Q: What does r2SCAN+rVV10 give for cubic Rb2ZrBr6 (rubidium zirconium bromide) (space group #225)?
A: The elongation of the equilibrium shape is 1, the flatness of the equilibrium shape is 1, the mean surface energy of the equilibrium shape is 0.15 J/m², the formation energy of a 5 nm particle is -1.819 eV per atom and the share of the equilibrium shape on {001} is 0.0 %.

Q: What does r2SCAN meta-GGA give for tetragonal DyPd4P2 (dysprosium palladium phosphide) (space group #136)?
A: The elongation of the equilibrium shape is 1, the flatness of the equilibrium shape is 1.09, the mean surface energy of the equilibrium shape is 1.22 J/m², the formation energy of a 5 nm particle is -0.724 eV per atom, the sphericity of the equilibrium shape is 0.95 and the share of the equilibrium shape on {001} is 1.6 %.